## rearranged OH-terminated amorphous Al2O3 after adsorption of 3.6 HF/nm², 1.11 nm² cell
r2SCAN+rVV10 results
remark: a rebuilt layer, which a real surface needn't reach; from a provisional projection; one patch of a glass that a learned potential made
mean ICOHP for F-Al pairs where the added F binds to 1 Al: -6.90 eV
mean F-Al bond order (ICOBI) for added F bonded to 1 Al: 0.54

## initially unpassivated AlN(10-10) with fluorine adsorbed to an areal density of 19.4 atoms/nm², 0.93 nm² cell
r2SCAN+rVV10 results
remark: a rebuilt layer, which a real surface needn't reach; from a provisional projection
mean ICOHP for F-Al pairs where the added F binds to 2 Al: -5.02 eV
mean F-Al bond order (ICOBI) for added F bonded to 2 Al: 0.37